Simulation summary

trigonal WTaC2 [#156], uniaxial [1-100] strain of -3.6%, laterally clamped by DFT-r2SCAN (remark: doubtful) → E(ε) − E(0) 16.73 meV atom⁻¹
Ge5SiP6 [Cm], +2.4% uniaxial strain along [100], other dimensions held by PET-OMAD-S+D3(BJ) (machine-learned potential) → E(ε) − E(0) 2.376 meV atom⁻¹, applied uniaxial stress (σ > 0 for tension) 1.692 GPa
rhombohedral Sn2GeSi5 [#160], +2% (100) biaxial strain by DFT-PBE → E(ε) − E(0) 8.664 meV atom⁻¹, mean in-plane stress (negative in compression) 2.742 GPa
HfZrO4 [Cmmm], +0.5% biaxial strain in the (001) plane by SevenNet-l3i5 (machine-learned potential) → E(ε) − E(0) 0.654 meV atom⁻¹, mean in-plane stress (negative in compression) 1.601 GPa
orthorhombic VScGe4 [#22], -0.5% (010) biaxial strain by PET-OMat-S (machine-learned potential) → E(ε) − E(0) 0.668 meV atom⁻¹, mean in-plane stress (negative in compression) -1.282 GPa
monoclinic Al5CuCo [#8], +1% (010) biaxial strain by EAM (force field) → E(ε) − E(0) 1.455 meV atom⁻¹, mean in-plane stress (negative in compression) 1.507 GPa
monoclinic ZnSiO3 [#8], under uniaxial strain of -1% in the [001] direction by rigid-ion Morse (force field) → E(ε) − E(0) 0.412 meV atom⁻¹, applied uniaxial stress (σ > 0 for tension) -1.274 GPa
trigonal Ga3InTe2Se2 [#156], -0.8% (0001) biaxial strain by SevenNet-0+D3(BJ) (machine-learned potential) → E(ε) − E(0) 0.819 meV atom⁻¹, mean in-plane stress (negative in compression) -0.596 GPa
trigonal Cd3HgS2Se2 [#156], -1% (0001) biaxial strain by Stillinger-Weber (force field) → E(ε) − E(0) 2.003 meV atom⁻¹, mean in-plane stress (negative in compression) -1.237 GPa
rhombohedral In2AsSb [#166], -1% (10-10) biaxial strain by PET-OMAD-S (machine-learned potential) → E(ε) − E(0) 1.073 meV atom⁻¹, mean in-plane stress (negative in compression) -0.635 GPa
orthorhombic tridymite (SiO2) [#20], under biaxial strain of +2% in the (001) plane, other dimensions fixed by MACE-MPA-0 (machine-learned potential) → E(ε) − E(0) 2.735 meV atom⁻¹, mean in-plane stress (negative in compression) 1.360 GPa
monoclinic Ta2AlLaO8 [#5], +1% (100) biaxial strain by DFT-PBE → E(ε) − E(0) 1.464 meV atom⁻¹, mean in-plane stress (negative in compression) 2.025 GPa
tetragonal SnTiBa2O6 [#123], under uniaxial strain of +2% in the [100] direction by PET-OMAD-S+D3(BJ) (machine-learned potential) → E(ε) − E(0) 4.239 meV atom⁻¹, applied uniaxial stress (σ > 0 for tension) 5.155 GPa
Mn2Fe2CoNi3 [P4mm], +1.5% biaxial strain in the (001) plane by PET-OMat-S (machine-learned potential) → E(ε) − E(0) 2.118 meV atom⁻¹, mean in-plane stress (negative in compression) 1.650 GPa
wurtzite AlN [P63mc], -0.5% biaxial strain in the (0001) plane by MACE-MPA-0 (machine-learned potential) → E(ε) − E(0) 0.720 meV atom⁻¹, mean in-plane stress (negative in compression) -2.192 GPa
lonsdaleite (C), -1% (0001) biaxial strain by LCBOP (force field) → E(ε) − E(0) 4.628 meV atom⁻¹, mean in-plane stress (negative in compression) -13.53 GPa
orthorhombic PbSc2S4 [#62], +1.2% (001) biaxial strain by PET-MAD-S 1.6 (machine-learned potential) → E(ε) − E(0) 2.032 meV atom⁻¹, mean in-plane stress (negative in compression) 1.239 GPa
tetragonal Pb2SSe [#129], +0.75% (001) biaxial strain by DFT-PBEsol → E(ε) − E(0) 1.370 meV atom⁻¹, mean in-plane stress (negative in compression) 1.110 GPa
rhombohedral Zn2Mg5O7 [#166], uniaxial [11-20] strain of +4.5%, laterally clamped by SevenNet-l3i5 (machine-learned potential) → E(ε) − E(0) 16.21 meV atom⁻¹, applied uniaxial stress (σ > 0 for tension) 11.48 GPa
wurtzite AlP, -1% (0001) biaxial strain by MACE-MPA-0 (machine-learned potential) → E(ε) − E(0) 2.562 meV atom⁻¹, mean in-plane stress (negative in compression) -2.004 GPa
Si4Ge3C [P-43m], -0.5% uniaxial strain along [111] by MS2 (remark: doubtful: it includes the strain energy of another functional's geometry) → E(ε) − E(0) -0.752 meV atom⁻¹
monoclinic ScYSi2O7 [#5], +2% (010) biaxial strain by DFT-PBEsol (remark: doubtful) → E(ε) − E(0) 7.750 meV atom⁻¹
trigonal Si7C [#156], under uniaxial strain of +1.6% in the [11-20] direction by DFT-PBE → E(ε) − E(0) 1.921 meV atom⁻¹, applied uniaxial stress (σ > 0 for tension) 2.167 GPa
triclinic Pt2ZnCdF12 [#2], -1.5% (001) biaxial strain by DFT-PBE → E(ε) − E(0) 1.160 meV atom⁻¹, mean in-plane stress (negative in compression) -0.705 GPa